{"compound": "SnHfMnO6", "space_group": "No. 102", "method": "r2SCAN+U shifted to the HSE06 gap", "direct optical absorption onset E_onset at 1 μm⁻¹ [eV]": 3.44, "calculated onset–gap separation (E_onset − E_gap) [eV]": 0.68, "direct optical absorption onset E_onset at 10 μm⁻¹ [eV]": 3.83, "α at 589 nm (direct transitions only) [per μm]": 0.00, "ideal PCE at 0.5 μm absorber thickness (direct transitions only) [%]": 1.5}
{"compound": "V3Rb2Cl8", "space_group": "No. 12", "method": "hybrid DFT (HSE06)", "size of the largest magnetic moment inside any vanadium atomic sphere [μB]": 2.50}
{"compound": "Al3AuPd2Hf3", "space_group": "No. 189", "method": "DFT (r2SCAN)", "λ_dip (reflectance) [nm]": 520, "dip reflectance [%]": 50}
{"compound": "PdIr2Y5", "space_group": "No. 140", "system": "193Ir Mössbauer spectrum", "method": "DFT (r2SCAN)", "isomer shift at Ir nuclei with respect to a metallic Ir absorber [mm/s]": 2.55}
{"compound": "Sr2YS3", "space_group": "Fddd", "method": "r2SCAN+rVV10", "enthalpy of formation [eV/atom]": -2.39}
{"compound": "Zn3BaAs3", "space_group": "No. 223", "method": "DFT (r2SCAN)", "n(As 4p) per atom summed over filled states": 4.6, "centre of gravity of the occupied As 4p states with respect to the Fermi energy [eV]": -2.75}
{"compound": "BaBi2O4", "space_group": "C2/m", "method": "r2SCAN+rVV10", "single-crystal elastic constant C11 [GPa]": 50.7, "single-crystal elastic constant C12 [GPa]": 18.5, "single-crystal elastic constant C13 [GPa]": 16.1, "single-crystal elastic constant C22 [GPa]": 124, "single-crystal elastic constant C23 [GPa]": 14.4, "single-crystal elastic constant C33 [GPa]": 34.4}
{"compound": "Ni8Sn", "space_group": "I4/mmm", "method": "DFT (r2SCAN)", "EFG tensor eigenvalue Vzz for Sn [×10²¹ V/m²]": 0.70, "quadrupole asymmetry parameter for tin": 0.00}
{"compound": "Ba7Ca5", "space_group": "C2/m", "method": "DFT (r2SCAN)", "total magnetic moment per atom [Bohr magnetons per atom]": 0.07}
{"compound": "PdFe2V", "space_group": "No. 123", "method": "DFT (r2SCAN)", "mean Bader basin volume V_Bader of V [Å^3]": 10.4, "mean Bader basin volume V_Bader of Fe [Å^3]": 12.4, "mean Bader basin volume V_Bader of Pd [Å^3]": 17.3}
{"compound": "Fe5La2B4", "space_group": "No. 69", "method": "DFT (r2SCAN)", "volume [A^3/atom]": 12.8}
{"compound": "Na2CoPt2O6", "space_group": "C2/m", "method": "hybrid DFT (HSE06)", "calculated lowest direct bandgap [eV]": 3.24, "calculated electronic band gap Eg with SOC included [eV]": 3.14}
{"compound": "dinickel germanide", "space_group": "No. 59", "method": "DFT (r2SCAN)", "interband imaginary permittivity ε″ at 0.5 eV": 50, "interband imaginary permittivity ε″ at 0.75 eV": 42, "interband imaginary permittivity ε″ at 1 eV": 30, "interband imaginary permittivity ε″ at 1.25 eV": 27, "interband imaginary permittivity ε″ at 1.5 eV": 30, "interband imaginary permittivity ε″ at 2 eV": 20}
{"compound": "Th2Al2Se", "space_group": "R-3m", "method": "r2SCAN+rVV10", "EFG tensor eigenvalue Vzz for Th [×10²¹ V/m²]": 1.87, "quadrupole asymmetry parameter for thorium": 0.00, "Th quadrupolar coupling constant CQ (absolute value) [MHz]": 141, "maximum thorium nuclear quadrupole resonance (NQR) frequency [MHz]": 42.2, "EFG tensor eigenvalue Vzz for Al [×10²¹ V/m²]": -0.24, "quadrupole asymmetry parameter for aluminum": 0.00}
{"compound": "C12H36GaI3O6S6", "space_group": "No. 148", "method": "r2SCAN+rVV10", "O quadrupolar coupling constant CQ (absolute value) [MHz]": 10.6, "maximum oxygen nuclear quadrupole resonance (NQR) frequency [MHz]": 3.13, "EFG tensor eigenvalue Vzz for S [×10²¹ V/m²]": -21.6, "quadrupole asymmetry parameter for sulfur": 0.58, "S quadrupolar coupling constant CQ (absolute value) [MHz]": 36.2, "maximum sulfur nuclear quadrupole resonance (NQR) frequency [MHz]": 19.1}
{"compound": "Pu4RbO12", "space_group": "No. 12", "method": "DFT (r2SCAN)", "electron effective mass at 15° from the a axis [m_e]": 1.4, "me* (15° from c*) [m_e]": 2.9, "electron effective mass along b [m_e]": 4.5}
{"compound": "Mg5Sc", "space_group": "No. 65", "method": "DFT (r2SCAN)", "optical dielectric constant (real part, 633 nm)": -11, "Im(ε) at 633 nm": 21}
{"compound": "BiRaO2Br", "space_group": "No. 63", "method": "r2SCAN+rVV10", "ΔE(VB1–VB2) [eV]": 0.47}
{"compound": "RuNb4Ti4", "space_group": "No. 69", "method": "DFT (r2SCAN)", "plasma frequency ωp [eV]": 3.39, "r.m.s. Fermi speed [×10⁵ m/s]": 2.50, "product of resistivity and mean free path [×10⁻¹⁶ Ω m²]": 11.8, "plasma frequency along the direction where it is lowest [eV]": 3.27, "highest plasma frequency ωp in any direction [eV]": 3.48, "product of resistivity and electron mean free path along the most favourable axis [×10⁻¹⁶ Ω m²]": 11.2}
{"compound": "Rh2VAl", "space_group": "I4/mmm", "method": "r2SCAN with spin–orbit coupling", "magnetocrystalline anisotropy energy per unit volume [MJ/m³]": 0.33, "magnetocrystalline anisotropy (MCA) [meV per magnetic atom]": 0.11, "anisotropy field [T]": 3.7, "magnetic hardness parameter κ": 2.87, "upper limit of the energy product [kJ/m³]": 10, "spin magnetization [T]": 0.22}
{"compound": "CaCu5Al2", "space_group": "Immm", "method": "DFT (r2SCAN)", "plasma frequency ωp [eV]": 6.28, "r.m.s. Fermi speed [×10⁵ m/s]": 8.01, "product of resistivity and mean free path [×10⁻¹⁶ Ω m²]": 10.4, "plasma frequency along the direction where it is lowest [eV]": 5.48, "highest plasma frequency ωp in any direction [eV]": 6.69, "product of resistivity and electron mean free path along the most favourable axis [×10⁻¹⁶ Ω m²]": 8.93}
{"compound": "Sr6Bi2PSe", "space_group": "P21/c", "method": "hybrid DFT (HSE06)", "calculated band gap [eV]": 0.00}
{"compound": "OsEu3O7", "space_group": "No. 63", "method": "DFT (r2SCAN)", "distance between the nearest osmium and oxygen atoms [Å]": 1.95, "distance between the nearest europium and oxygen atoms [Å]": 2.24}
{"compound": "BiAg4F10", "space_group": "No. 87", "method": "DFT (r2SCAN)", "volume [A^3/atom]": 13.8}
{"compound": "In2AuNi", "space_group": "No. 164", "method": "DFT (r2SCAN)", "average Bader charge of Ni [e]": -0.33, "average Bader charge of Au [e]": -0.83, "average Bader charge of In [e]": 0.58}
{"compound": "InAg8Ca3", "space_group": "No. 160", "method": "DFT (r2SCAN)", "remark": "metallic, and in good metals electrons carry most of the heat", "bulk-to-shear modulus ratio": 2.87, "longitudinal wave speed cL [km/s]": 3.67, "transverse speed of sound [km/s]": 1.79, "mean sound velocity vm [km/s]": 2.01, "Debye temperature θD [K]": 216, "glass limit of κ_lat [W/mK]": 0.53}
{"compound": "Li2Pb3NpSe6", "space_group": "C2/m", "method": "r2SCAN+rVV10 shifted to the HSE06 gap", "calculated onset–gap separation (E_onset − E_gap) [eV]": 0.26, "direct optical absorption onset E_onset at 10 μm⁻¹ [eV]": 2.72, "α at 589 nm (direct transitions only) [per μm]": 7.6, "ideal PCE at 0.5 μm absorber thickness (direct transitions only) [%]": 23.6}
{"compound": "LaCsTeCl2", "space_group": "No. 63", "method": "DFT (r2SCAN)", "r2SCAN band gap without spin-orbit coupling [eV]": 1.55}
{"compound": "Mn3Co2S8", "space_group": "No. 12", "method": "DFT (r2SCAN)", "EFG tensor eigenvalue Vzz for Co [×10²¹ V/m²]": 1.43, "quadrupole asymmetry parameter for cobalt": 0.08, "Co quadrupolar coupling constant CQ (absolute value) [MHz]": 14.5, "maximum cobalt nuclear quadrupole resonance (NQR) frequency [MHz]": 3.10}
{"compound": "Cu3Ca2As4", "space_group": "No. 72", "method": "DFT (r2SCAN)", "N(EF) [per eV per atom]": 0.21}
{"compound": "Mn4Si7", "space_group": "P-4c2", "method": "DFT (r2SCAN)", "n(Mn 3d) per atom summed over filled states": 6.3, "occupied Mn 3d band centre relative to the VBM [eV]": -1.86, "n(Si 3p) per atom summed over filled states": 2.7, "occupied Si 3p band centre relative to the VBM [eV]": -4.81}
{"compound": "KCuMnS2", "space_group": "Cmme", "method": "r2SCAN shifted to the HSE06 gap", "RI (long-wavelength limit)": 2.23, "electronic part of the relative permittivity (εel)": 5.00, "589 nm refractive index": 2.37, "birefringence Δn at long wavelengths": 0.174, "birefringence value (Δn) at λ = 589 nm": 0.253, "Abbe number": 11}